At the r²SCAN on r²SCAN+rVV10 geometries level, a surface Rh atom (bonded to 9 Rh, and to Mo of the adsorbate; 0.1 Å above the adsorbate-free surface's top heavy atom) beside the adsorbed product of the step MoO2Cl2 → MoO2Cl* + Cl* on bare Rh(111) (coverage 1.01 per nm²) (remark: the product may have lower forms) shows an atoms-in-molecules (AIM) charge on Rh in the ground state of -0.24 e and a Bader charge on Rh in the core-hole state, including the charge of the hole of -0.33 e.